DFT results

Compound  Method  Remark  Result
2L-VF4  r²SCAN+rVV10  this method failed a lab check: normal stiffness  normal stiffness 80.4 GPa/nm
2L-BaSnF4  r²SCAN+rVV10  this method failed a lab check: normal stiffness  normal stiffness 37.8 GPa/nm
2L-InTe  r²SCAN+rVV10  -  normal stiffness 32.2 GPa/nm; shear stiffness 11.2 GPa/nm; gap between the layers' outermost nuclei 3.36 Å
2L-FeC2N2S2  r²SCAN+rVV10  this method failed a lab check: normal stiffness  normal stiffness 46.8 GPa/nm
bilayer MoTe2 in the 1T′ phase  r²SCAN+rVV10  -  normal stiffness 44.1 GPa/nm; shear stiffness 15.3 GPa/nm; gap between the layers' outermost nuclei 3.04 Å
2L-TcCl3  r²SCAN+rVV10  this method failed a lab check: normal stiffness  normal stiffness 57.1 GPa/nm
2L-ZrTiTe4  r²SCAN+rVV10  -  normal stiffness 57.0 GPa/nm; shear stiffness 22.4 GPa/nm; gap between the layers' outermost nuclei 3.17 Å
bilayer BaPSe3  r²SCAN+rVV10  -  normal stiffness 61.9 GPa/nm; shear stiffness 9.62 GPa/nm; gap between the layers' outermost nuclei 3.13 Å
bilayer ZrTeSe4  r²SCAN+rVV10  -  normal stiffness 50.3 GPa/nm; shear stiffness 14.5 GPa/nm; gap between the layers' outermost nuclei 2.99 Å
bilayer FeCl2  r²SCAN+rVV10  this method failed a lab check: normal stiffness  normal stiffness 46.9 GPa/nm
2L-LiNH3I  r²SCAN+rVV10  this method failed a lab check: normal stiffness  normal stiffness 39.9 GPa/nm
2L-FeOCl  r²SCAN+rVV10  this method failed a lab check: normal stiffness  normal stiffness 41.4 GPa/nm
2L-InSe  r²SCAN+rVV10  -  normal stiffness 39.6 GPa/nm; shear stiffness 12.4 GPa/nm; gap between the layers' outermost nuclei 3.11 Å
2L-As2Te3  r²SCAN+rVV10  -  normal stiffness 35.2 GPa/nm; shear stiffness 11.7 GPa/nm; gap between the layers' outermost nuclei 3.12 Å
bilayer ZrSe2  r²SCAN+rVV10  -  normal stiffness 60.1 GPa/nm; shear stiffness 17.4 GPa/nm; gap between the layers' outermost nuclei 3.06 Å
2L-RhTeCl  r²SCAN+rVV10  this method failed a lab check: normal stiffness  normal stiffness 45.6 GPa/nm
bilayer Ti5P2Te4  r²SCAN+rVV10  -  normal stiffness 40.3 GPa/nm; shear stiffness 13.4 GPa/nm; gap between the layers' outermost nuclei 3.43 Å
2L-VOBr2  r²SCAN+rVV10  this method failed a lab check: normal stiffness  normal stiffness 45.2 GPa/nm
2L-FeBr2  r²SCAN+rVV10  this method failed a lab check: normal stiffness  normal stiffness 44.9 GPa/nm
2L-MoS2  r²SCAN+rVV10  -  normal stiffness 74.6 GPa/nm; shear stiffness 24.4 GPa/nm; gap between the layers' outermost nuclei 3.12 Å
2L-MnPS4  r²SCAN+rVV10  -  normal stiffness 47.1 GPa/nm; shear stiffness 16.9 GPa/nm; gap between the layers' outermost nuclei 2.22 Å
bilayer CuTeBr  r²SCAN+rVV10  this method failed a lab check: normal stiffness  normal stiffness 67.3 GPa/nm
bilayer NaSnPO3F(OH)  r²SCAN+rVV10  this method failed a lab check: normal stiffness  normal stiffness 84.2 GPa/nm
2L-Mg3Si2O5(OH)4  r²SCAN+rVV10  this method failed a lab check: normal stiffness  normal stiffness 75.4 GPa/nm